[r²SCAN] P at the Σ = 9 (221)[1-10] symmetric tilt grain boundary in bcc Mo, substituting for Mo, 1.12 solute atoms per nm²: shortest P-Mo distance = 2.35 Å, Bader charge of the P solute = -1.14 e, expansion normal to the boundary, relative to the clean one = -0.06 Å